Computed values

[r2SCAN + spin-orbit coupling] Cr3NiRh4 (I4/mmm): Rh orbital magnetic moment (spin quantization axis along c) = 0.025 μ_B
[DFT (r2SCAN)] Ba2Mg6RhZn (R-3m): resistivity–mean free path product along the worst axis = 30.2 ×10⁻¹⁶ Ω m²
[r2SCAN+rVV10 with HSE06 band edges] Zn4TeSe3 (R3m), Mn on Zn's site, site 3a at 0 0 0.49, in the growth that favours it most: formation energy (charge 0, Fermi level at VBM) = 0.10 eV
[r2SCAN+U] tetragonal Sr2CrNpO6 (I4/m): abs(m_spin) on Cr (SOC) = 2.41 μ_B, abs(m_spin) on Np (SOC) = 1.61 μ_B